At the DFT-LDA level, a sheet of InSbTe3 (R3m) (1 layer) (remark: doubtful) shows a conduction band minimum below the vacuum level of 4.78 eV.

At the PBE+D3(BJ) level, an atomically thin sheet of Ga₂SeS (R3m, No. 160) (thickness 1 layer) shows a cleavage energy Ecl of 0.30 J/m².

At the DFT (PBE) level, Ge₁₁Si₄C (Pm, No. 6) shows an a of 6.806 Å, a lattice constant b of 3.933 Å and a c-axis length of 13.01 Å.

According to r2SCAN+D3(BJ), an atomically thin sheet of SnGeS₂Se₂ (Pm, No. 6) (2-layer) (remark: doubtful) has a conduction band minimum below the vacuum level of 5.96 eV.

At the DFT (PBE) level, Ge₂SnN₄ (R3m, No. 160) shows an average electron effective mass of 0.12 m_e.

At the SevenNet-l3i5 (machine-learned potential) level, RhCo (P6̄m2, No. 187) shows a cell volume per atom of 12.6 A^3/atom.

In experiments on Au (fcc, Fm-3m), the mean surface energy is 1.4 J/m². At the DFT (PBE) level, the (111) gold surface (film 21.2 angstroms in thickness) (remark: doubtful: it includes the strain energy of another functional's geometry) shows an E_surf of 0.58 J/m².

According to DFT (PBEsol), a neutral O vacancy (site 3 of 4) in Fe2TeSO8F2 (C2) (28-atom cell) has a mean radial displacement of the defect's first coordination shell (positive outward) of -0.021 Å and a maximum host-atom displacement of 0.286 Å.